Q: What does LDA give for RuZn3 (space group Pmmm)?
A: The density of states N(E) averaged over approximately EF ± 0.2 eV is 0.697 states/eV per atom and the ⟨vF⟩ is 4.105 10⁵ m/s.

Task: estimate the r²SCAN result for CoIn4 (space group Pm-3m).
Answer: density of states N(E) averaged over approximately EF ± 0.2 eV 0.413 states/eV per atom, ħω_p (directional average) 4.477 eV and directionally averaged resistivity–mean free path product 16.67 10⁻¹⁶ Ω m²

Task: estimate the BEEF-vdW result for trigonal Sn₂AuPd₂ (space group P-3m1, #164).
Answer: density of states N(E) averaged over approximately EF ± 0.2 eV 0.303 states/eV per atom

Q: What does GGA-PBEsol give for orthorhombic MoTiSi₄ (space group F222, #22)?
A: The density of states N(E) averaged over approximately EF ± 0.2 eV is 0.360 states/eV per atom, the ħω_p (directional average) is 3.341 eV and the directionally averaged resistivity–mean free path product is 19.50 10⁻¹⁶ Ω m².

Q: What does MS1 give for tetragonal Al₃GaRh₄ (space group P4/mmm, #123)?
A: The density of states N(E) averaged over approximately EF ± 0.2 eV is 0.279 states/eV per atom.

Q: What does WC give for orthorhombic LiAuNb (space group Cmme, #67) (at 6 GPa)?
A: The density of states N(E) averaged over approximately EF ± 0.2 eV is 0.504 states/eV per atom.

Task: estimate the optB88-vdW result for alpha-Sn.
Answer: density of states N(E) averaged over approximately EF ± 0.2 eV 0.086 states/eV per atom

Task: estimate the TM result for orthorhombic SnFe₅ (space group Cmmm, #65) (constrained to the Fe₅Ge lattice).
Answer: density of states N(E) averaged over approximately EF ± 0.2 eV 0.823 states/eV per atom, spin polarization near the Fermi level -26.63 % and highest spin moment of any atom 2.453 Bohr magnetons

Q: What does r²SCAN give for orthorhombic Ru₄Sr₂Ge₂AsP (space group Amm2, #38) (remark: doubtful)?
A: The density of states N(E) averaged over approximately EF ± 0.2 eV is 0.424 states/eV per atom.

Q: What does HSE give for BaSrSnGe (space group Amm2)?
A: The density of states N(E) averaged over approximately EF ± 0.2 eV is 0.256 states/eV per atom, the ⟨vF⟩ is 4.527 10⁵ m/s, the arithmetic mean of the Voigt and Reuss shear moduli is 22.96 GPa, the isotropic Young's modulus in the Voigt–Reuss–Hill (VRH) scheme is 56.17 GPa, the polycrystalline Poisson's ratio ν (Hill average) is 0.223 and the longitudinal sound velocity vl (polycrystalline) is 3.577 km/s.

Task: estimate the LDA result for rhombohedral Al₃NiW₂ (space group R-3m, #166) (ε = -4.5% along [0001], all other strain components zero).
Answer: density of states N(E) averaged over approximately EF ± 0.2 eV 0.383 states/eV per atom

Task: estimate the HSE result for tetragonal AgNi₃Ru₂ (space group P4/mmm, #123).
Answer: density of states N(E) averaged over approximately EF ± 0.2 eV 0.758 states/eV per atom

Q: What does r2SCAN+rVV10+SOC give for orthorhombic Pb₃SiGe₄ (space group Amm2, #38)?
A: The density of states N(E) averaged over approximately EF ± 0.2 eV is 0.119 states/eV per atom.

Task: estimate the GGA-PBEsol result for tetragonal AlCuLaSi₂ (space group I4mm, #107).
Answer: density of states N(E) averaged over approximately EF ± 0.2 eV 0.242 states/eV per atom, arithmetic mean of the Voigt and Reuss shear moduli 53.64 GPa, isotropic Young's modulus in the Voigt–Reuss–Hill (VRH) scheme 135.8 GPa, elastic constant C11 145.2 GPa, elastic constant C12 66.65 GPa and elastic constant C13 70.21 GPa

Task: estimate the HSE result for rhombohedral Pb₂AsI (space group R-3m, #166).
Answer: density of states N(E) averaged over approximately EF ± 0.2 eV 0.023 states/eV per atom

Task: estimate the HSE result for rhombohedral SmKSe₂ (space group R-3m, #166).
Answer: density of states N(E) averaged over approximately EF ± 0.2 eV 0.722 states/eV per atom, spin polarization near the Fermi level 98.87 % and highest spin moment of any atom 5.401 Bohr magnetons

Q: What does revTPSS give for hexagonal WMo₃N₄ (space group P-6m2, #187) (-1.6% uniaxial strain parallel to [11-20])?
A: The density of states N(E) averaged over approximately EF ± 0.2 eV is 0.500 states/eV per atom.

Q: What does r²SCAN give for tetragonal W₆VTi (space group P4/mmm, #123) (remark: doubtful: the average over energy may be far from the value at the Fermi level itself, and can even change the other way)?
A: The density of states N(E) averaged over approximately EF ± 0.2 eV is 0.559 states/eV per atom.

Task: estimate the TM result for Zr2VAl3 (space group R-3m) (-1.2% uniaxial strain along [0001]).
Answer: density of states N(E) averaged over approximately EF ± 0.2 eV 0.900 states/eV per atom, spin polarization near the Fermi level -8.46 % and highest spin moment of any atom 0.493 Bohr magnetons

Q: What does LDA give for tetragonal ZnCdMn₂O₄ (space group I-42m, #121) (constrained to the Mg₂CdZnO₄ lattice)?
A: The density of states N(E) averaged over approximately EF ± 0.2 eV is 0.230 states/eV per atom, the spin polarization near the Fermi level is 84.70 % and the highest spin moment of any atom is 4.205 Bohr magnetons.

Q: What does r2SCAN+SOC give for orthorhombic IrRuY (space group Imma, #74) (+3% biaxial strain parallel to (001), zero out-of-plane strain)?
A: The density of states N(E) averaged over approximately EF ± 0.2 eV is 0.997 states/eV per atom, the E_strain is 38.77 meV per atom and the mean in-plane normal stress in the tension-positive convention is 10.85 GPa.

Q: What does HISS give for tetragonal PdTa (space group P4/nmm, #129) (+3% equibiaxial strain in (001))?
A: The density of states N(E) averaged over approximately EF ± 0.2 eV is 0.331 states/eV per atom, the ⟨vF⟩ is 6.487 10⁵ m/s, the E_strain is 29.65 meV per atom and the mean in-plane normal stress in the tension-positive convention is 9.532 GPa.

Q: What does r2SCAN+SOC give for L12 Pd₃Pt?
A: The density of states N(E) averaged over approximately EF ± 0.2 eV is 1.732 states/eV per atom and the ⟨vF⟩ is 2.584 10⁵ m/s.

When MnO (Fm-3m) is measured, the ordered moment is 4.8 μB (for Mn).
Task: estimate the GGA-PBEsol result for MnO (space group P63mc) (remark: not the ground state).
Answer: density of states N(E) averaged over approximately EF ± 0.2 eV 0.280 states/eV per atom, spin polarization near the Fermi level -26.89 % and highest spin moment of any atom 4.128 Bohr magnetons